Calculated properties

Q: What does r2SCAN+rVV10 give for rhombohedral RuCsBr6 [#166]?
A: The max. atomic moment is 1.78 Bohr magnetons, the saturation magnetic polarisation Js is 0.00 T and the energy of the lowest non-ferromagnetic order relative to the ferromagnetic state is -23 meV per magnetic atom.

Task: estimate the r2SCAN meta-GGA result for Cs2Pu2O7 [I4/mmm].
Answer: max. atomic moment 2.08 Bohr magnetons, saturation magnetic polarisation Js 0.00 T and magnitude of the spin polarisation P at the Fermi energy 0.0 %

Q: What does r2SCAN meta-GGA give for orthorhombic TiScSiP [#63] (remark: the magnetic order is undecided)?
A: The max. atomic moment is 0.12 Bohr magnetons, the saturation magnetic polarisation Js is 0.03 T, the magnitude of the spin polarisation P at the Fermi energy is 8 % and the energy of the lowest non-ferromagnetic order relative to the ferromagnetic state is 3 meV per magnetic atom.

Q: What does GGA-PBEsol give for rhombohedral Ni3Ca [#166]?
A: The max. atomic moment is 0.36 Bohr magnetons, the saturation magnetic polarisation Js is 0.16 T, the magnitude of the spin polarisation P at the Fermi energy is 25 % and the energy of the lowest non-ferromagnetic order relative to the ferromagnetic state is 5 meV per magnetic atom.

Q: What does r2SCAN meta-GGA give for rhombohedral VInI3 [#161]?
A: The max. atomic moment is 2.68 Bohr magnetons, the saturation magnetic polarisation Js is 0.00 T and the energy of the lowest non-ferromagnetic order relative to the ferromagnetic state is -6 meV per magnetic atom.

Q: What does r2SCAN+U give for monoclinic CoFr2O3 [#12]?
A: The max. atomic moment is 2.84 Bohr magnetons, the saturation magnetic polarisation Js is 0.00 T and the energy of the lowest non-ferromagnetic order relative to the ferromagnetic state is -75 meV per magnetic atom.

Q: What does r2SCAN meta-GGA give for SmZrSb [I4/mmm] (remark: 4f moments left out)?
A: The max. atomic moment is 0.10 Bohr magnetons, the saturation magnetic polarisation Js is 0.05 T, the magnitude of the spin polarisation P at the Fermi energy is 28 % and the energy of the lowest non-ferromagnetic order relative to the ferromagnetic state is 5 meV per magnetic atom.

Q: What does r2SCAN+U give for alpha-VSr2O4?
A: The max. atomic moment is 0.77 Bohr magnetons and the saturation magnetic polarisation Js is 0.00 T.

Q: What does r2SCAN+U give for tetragonal Ir2CrO6 [#136]?
A: The max. atomic moment is 2.26 Bohr magnetons, the saturation magnetic polarisation Js is 0.00 T, the magnitude of the spin polarisation P at the Fermi energy is 0.0 % and the energy of the lowest non-ferromagnetic order relative to the ferromagnetic state is -41.8 meV per magnetic atom.

Q: What does r2SCAN+U give for V3Mo2O6 [C2/m]?
A: The max. atomic moment is 2.14 Bohr magnetons, the saturation magnetic polarisation Js is 0.29 T and the energy of the lowest non-ferromagnetic order relative to the ferromagnetic state is -295 meV per magnetic atom.

Task: estimate the r2SCAN+U+rVV10 result for Tl8Co3Cl14 [Ima2].
Answer: max. atomic moment 2.57 Bohr magnetons, saturation magnetic polarisation Js 0.00 T and energy of the lowest non-ferromagnetic order relative to the ferromagnetic state -1 meV per magnetic atom

Task: estimate the r2SCAN meta-GGA result for Ta3Ni5 [P4/mmm].
Answer: max. atomic moment 0.45 Bohr magnetons, saturation magnetic polarisation Js 0.10 T, magnitude of the spin polarisation P at the Fermi energy 2 % and energy of the lowest non-ferromagnetic order relative to the ferromagnetic state 0.0 meV per magnetic atom

In experiments on Sr2Fe2O5 (Pnma), the ordered moment is 4.5 μB (for Fe, 77 K).
Task: estimate the r2SCAN+U result for Sr2Fe2O5 [Ima2].
Answer: max. atomic moment 3.89 Bohr magnetons, saturation magnetic polarisation Js 0.00 T and energy of the lowest non-ferromagnetic order relative to the ferromagnetic state -238 meV per magnetic atom

Q: What does GGA-PBE give for orthorhombic IrV [#51]?
A: The max. atomic moment is 0.34 Bohr magnetons, the saturation magnetic polarisation Js is 0.16 T, the magnitude of the spin polarisation P at the Fermi energy is 13 % and the energy of the lowest non-ferromagnetic order relative to the ferromagnetic state is 0.0 meV per magnetic atom.

Task: estimate the r2SCAN meta-GGA result for orthorhombic BiMn3Sb2 [#63].
Answer: max. atomic moment 3.98 Bohr magnetons, saturation magnetic polarisation Js 0.98 T, magnitude of the spin polarisation P at the Fermi energy 8 % and energy of the lowest non-ferromagnetic order relative to the ferromagnetic state 82 meV per magnetic atom

Q: What does r2SCAN meta-GGA give for triclinic RuK2CsO4 [#2]?
A: The max. atomic moment is 1.32 Bohr magnetons, the saturation magnetic polarisation Js is 0.00 T and the energy of the lowest non-ferromagnetic order relative to the ferromagnetic state is -48 meV per magnetic atom.

Task: estimate the r2SCAN meta-GGA result for monoclinic RuNi2Se6 [#14].
Answer: max. atomic moment 1.17 Bohr magnetons, saturation magnetic polarisation Js 0.00 T and energy of the lowest non-ferromagnetic order relative to the ferromagnetic state -108 meV per magnetic atom

Q: What does r2SCAN meta-GGA give for monoclinic Ag2CsF5 [#15]?
A: The max. atomic moment is 0.42 Bohr magnetons, the saturation magnetic polarisation Js is 0.00 T and the energy of the lowest non-ferromagnetic order relative to the ferromagnetic state is -50 meV per magnetic atom.

Task: estimate the r2SCAN+rVV10 result for CsScCl3 [P63/mmc] (remark: the magnetic order is undecided).
Answer: max. atomic moment 0.27 Bohr magnetons, saturation magnetic polarisation Js 0.00 T, magnitude of the spin polarisation P at the Fermi energy 0.0 % and energy of the lowest non-ferromagnetic order relative to the ferromagnetic state -1 meV per magnetic atom

Q: What does r2SCAN meta-GGA give for tetragonal CoSr2LiN2 [#136]?
A: The max. atomic moment is 1.58 Bohr magnetons, the saturation magnetic polarisation Js is 0.22 T and the energy of the lowest non-ferromagnetic order relative to the ferromagnetic state is 11 meV per magnetic atom.

Q: What does r2SCAN meta-GGA give for triclinic W7NbO24 [#1] (remark: the magnetic order is undecided)?
A: The max. atomic moment is 0.10 Bohr magnetons, the saturation magnetic polarisation Js is 0.02 T, the magnitude of the spin polarisation P at the Fermi energy is 56 % and the energy of the lowest non-ferromagnetic order relative to the ferromagnetic state is 1 meV per magnetic atom.

Task: estimate the r2SCAN+U result for Rb2Fe5O9 [P-3m1].
Answer: max. atomic moment 3.83 Bohr magnetons, saturation magnetic polarisation Js 0.00 T, magnitude of the spin polarisation P at the Fermi energy 0.0 % and energy of the lowest non-ferromagnetic order relative to the ferromagnetic state -205 meV per magnetic atom

Task: estimate the r2SCAN meta-GGA result for NaCrTiO4 [P2/m].
Answer: max. atomic moment 2.38 Bohr magnetons, saturation magnetic polarisation Js 0.00 T and energy of the lowest non-ferromagnetic order relative to the ferromagnetic state -11.5 meV per magnetic atom

Q: What does r2SCAN meta-GGA give for Cs2CoMn2S4 [I-42d] (remark: the magnetic order is undecided)?
A: The max. atomic moment is 4.12 Bohr magnetons, the saturation magnetic polarisation Js is 0.35 T and the energy of the lowest non-ferromagnetic order relative to the ferromagnetic state is -209 meV per magnetic atom.

Q: What does r2SCAN meta-GGA give for tetragonal ZnPt2Fe [#123]?
A: The max. atomic moment is 3.41 Bohr magnetons, the saturation magnetic polarisation Js is 0.00 T, the magnitude of the spin polarisation P at the Fermi energy is 0.0 % and the energy of the lowest non-ferromagnetic order relative to the ferromagnetic state is -71 meV per magnetic atom.

Q: What does r2SCAN meta-GGA give for MnCu [Pmna]?
A: The max. atomic moment is 3.75 Bohr magnetons, the saturation magnetic polarisation Js is 0.00 T, the magnitude of the spin polarisation P at the Fermi energy is 0.0 % and the energy of the lowest non-ferromagnetic order relative to the ferromagnetic state is -269.4 meV per magnetic atom.

Q: What does r2SCAN+rVV10 give for Ni2ZrS4 [C2/m]?
A: The max. atomic moment is 1.28 Bohr magnetons, the saturation magnetic polarisation Js is 0.00 T and the energy of the lowest non-ferromagnetic order relative to the ferromagnetic state is -73.9 meV per magnetic atom.

Task: estimate the r2SCAN+U result for Co2CrVO8 [Cm].
Answer: max. atomic moment 2.56 Bohr magnetons, saturation magnetic polarisation Js 0.00 T and energy of the lowest non-ferromagnetic order relative to the ferromagnetic state -2 meV per magnetic atom

Q: What does r2SCAN+U give for orthorhombic FeCa2O4 [#61] (remark: the magnetic order is undecided)?
A: The max. atomic moment is 3.37 Bohr magnetons, the saturation magnetic polarisation Js is 0.56 T and the energy of the lowest non-ferromagnetic order relative to the ferromagnetic state is 0.0 meV per magnetic atom.

Task: estimate the r2SCAN meta-GGA result for Ti3FeCo2 [P4/mmm].
Answer: max. atomic moment 1.48 Bohr magnetons, saturation magnetic polarisation Js 0.27 T and magnitude of the spin polarisation P at the Fermi energy 61 %

Task: estimate the r2SCAN meta-GGA result for SrEu3O4 [Pm-3m].
Answer: max. atomic moment 6.67 Bohr magnetons, saturation magnetic polarisation Js 1.87 T, magnitude of the spin polarisation P at the Fermi energy 86 % and energy of the lowest non-ferromagnetic order relative to the ferromagnetic state 26 meV per magnetic atom

Task: estimate the GGA-PBEsol result for tetragonal VLaSrO4 [#107].
Answer: max. atomic moment 1.15 Bohr magnetons, saturation magnetic polarisation Js 0.00 T, magnitude of the spin polarisation P at the Fermi energy 0.0 % and energy of the lowest non-ferromagnetic order relative to the ferromagnetic state -58 meV per magnetic atom